Calculated properties

## Ga1 Pd2 Y1 (Pnma, No. 62), (100) facet, 10.9 Å film
HISS results
remark: doubtful: it includes the strain energy of another functional's geometry
specific surface energy: 1.5 J/m²

## Pd2 Sc3 Zn1 (P4/mmm, No. 123), (110) facet, 4.7 Å film
DFT-HSE06 results
remark: doubtful: it includes the strain energy of another functional's geometry
specific surface energy: 1.3 J/m²

## Sr2Ga2Ge (C2/m), (010) surface, 8.4 Å film
vdW-DF-cx results
remark: doubtful: it includes the strain energy of another functional's geometry
specific surface energy: 0.9 J/m²

## Cs4RuO4 (C2/m), (010) surface, 13.2 Å film
DFT-PBEsol results
specific surface energy: 0.4 J/m²

## Al1 Ge1 Sc1 (Cmcm, No. 63), (100) facet, 5.9 Å film
DFT-PBEsol results
specific surface energy: 1.4 J/m²

## Ba2 Ga6 Pd1 Pt1 (R-3m, No. 166), (11-20) facet, 6.5 Å film
DFT-r2SCAN results
specific surface energy: 0.8 J/m²

## Ag1 Al1 Cd2 O4 (I-42m, No. 121), (100) facet, 7.6 Å film
DFT-HSE06 results
specific surface energy: 1.2 J/m²

## In3Ga2As4Sb (Cm), (010) surface, 8.5 Å film
PET-OMat-S (machine-learned potential) results
specific surface energy: 0.4 J/m²

## CaLa2Pd (Pnma), (001) surface, 9.6 Å film
DFT-HSE06 results
remark: doubtful: it includes the strain energy of another functional's geometry
specific surface energy: 0.8 J/m²

## Co4 Ta1 W1 (P-3m1, No. 164), (10-10) facet, 12.1 Å film
SevenNet-l3i5 (machine-learned potential) results
specific surface energy: 2.4 J/m²

## Mo1 Re1 S2 Te2 (Imm2, No. 44), (110) facet, 15.0 Å film
DFT-PBEsol results
specific surface energy: 0.6 J/m²

## C3 Mg2 (Pnnm, No. 58), (100) facet, 7.9 Å film
DFT-HSE06 results
specific surface energy: 1.5 J/m²

## Cu2SiTe3 (Fdd2), (010) surface, 18.7 Å film
PET-OMat-S+D3(BJ) (machine-learned potential) results
specific surface energy: 0.6 J/m²

## HgZnS2 (R3m), (11-20) surface, 7.9 Å film
DFT (LDA) results
remark: doubtful: it includes the strain energy of another functional's geometry
specific surface energy: 0.5 J/m²

## As1 Cu1 Zr4 (P4/mcc, No. 124), (101) facet, 4.1 Å film
HSE12 results
remark: doubtful: it includes the strain energy of another functional's geometry
specific surface energy: 1.7 J/m²

## Co1 Ga5 Ir6 (Immm, No. 71), (001) facet, 6.4 Å film
DFT (LDA) results
remark: doubtful: it includes the strain energy of another functional's geometry
specific surface energy: 1.9 J/m²